{"formula": "Na on ZnSe(001)", "xc": "r²SCAN with HSE06 band edges", "remark": "this method failed a lab check: a barrier's change between two contacts on one III–V crystal; this method failed a lab check: a barrier's change between two nitrides or other such compounds on Si or Ge", "Ec − EF at the interface [eV]": 0.00868, "EF − Ev at the interface [eV]": 2.28}
{"formula": "hexagonal Re(101̄0)/orthorhombic W₂C(010) interface", "xc": "r²SCAN+rVV10", "W_sep [J m⁻²]": 5.37, "shortest interatomic distance across the interface [Å]": 2.16}
{"formula": "cubic ZnS(110)/monoclinic Te₂O₅(001) junction", "xc": "r²SCAN+rVV10 with HSE06 band edges", "valence-band edge of ZnS above that of Te₂O₅ [eV]": 2.02, "conduction-band edge of ZnS above that of Te₂O₅ [eV]": 2.09}
{"formula": "tetragonal Ag₂BaGeS₄(100)/trigonal La₂O₂S(0001) interface", "xc": "r²SCAN+rVV10", "W_sep [J m⁻²]": 0.584, "shortest interatomic distance across the interface [Å]": 2.30, "interface dipole [eV]": 1.18}
{"formula": "hexagonal Tm(0001)/cubic Y₂O₃(110) interface", "xc": "r²SCAN+rVV10", "shortest interatomic distance across the interface [Å]": 2.11, "interface dipole [eV]": 2.44}
{"formula": "Cmcm ZrSi2(021) on F-43m ZnS(110)", "xc": "r²SCAN+rVV10", "remark": "this method failed a lab check: work of separation", "W_sep [J m⁻²]": 1.12}
{"formula": "cubic TiW(111) [bcc (111)]/InSe(0001) (P6̄m2) interface", "xc": "r²SCAN+rVV10", "shortest interatomic distance across the interface [Å]": 2.47, "interface dipole [eV]": -1.75}
{"formula": "P-3m1 MgCl2(0001) on P-4m2 AlInP2(100) [zincblende (110)]", "xc": "r²SCAN+rVV10", "W_sep [J m⁻²]": 0.163, "shortest interatomic distance across the interface [Å]": 3.44, "interface dipole [eV]": -0.122}
{"formula": "zircon-type ZrSiO₄(100)/trigonal Pd₃P₂S₈(0001) interface", "xc": "r²SCAN+rVV10", "W_sep [J m⁻²]": 0.156, "shortest interatomic distance across the interface [Å]": 2.83, "interface dipole [eV]": 1.07}
{"formula": "F-43m GaAs(111)A on P63/mmc SrIn2P2(0001), fit 2", "xc": "r²SCAN+rVV10", "W_sep [J m⁻²]": 1.52, "shortest interatomic distance across the interface [Å]": 2.56, "interface dipole [eV]": 0.301}
{"formula": "Pnma Sb2Se3(100) on Pnma Bi2S3(100)", "xc": "r²SCAN+rVV10 with HSE06 band edges", "valence-band edge of Sb₂Se₃ above that of Bi₂S₃ [eV]": 0.498, "conduction-band edge of Sb₂Se₃ above that of Bi₂S₃ [eV]": 0.213}
{"formula": "rhombohedral Sb(0001)/hexagonal BeO(101̄0) interface", "xc": "r²SCAN+rVV10 with HSE06 band edges", "remark": "this method failed a lab check: a barrier's change between two metals on one substrate", "Ec − EF at the interface [eV]": 5.34, "EF − Ev at the interface [eV]": 4.26}
{"formula": "rhombohedral CdCl₂(0001)/hexagonal InGaO₃(0001) interface", "xc": "r²SCAN+rVV10", "W_sep [J m⁻²]": 0.199, "shortest interatomic distance across the interface [Å]": 3.17, "interface dipole [eV]": -0.139}
{"formula": "monoclinic MoO₂(101̄)/zinc-blende BeTe(110) interface", "xc": "r²SCAN+rVV10", "shortest interatomic distance across the interface [Å]": 1.52, "interface dipole [eV]": -0.348}
{"formula": "hexagonal Hf₅Ge₃(101̄0)/cubic ZnS(110) interface", "xc": "r²SCAN+rVV10", "shortest interatomic distance across the interface [Å]": 2.51, "interface dipole [eV]": -0.164}
{"formula": "MoS₂/ZrSe₂ heterobilayer", "xc": "r²SCAN+rVV10 with HSE06 band edges", "remark": "this method failed a lab check: barrier for holes", "valence-band edge of ZrSe₂ above that of MoS₂ [eV]": 0.266}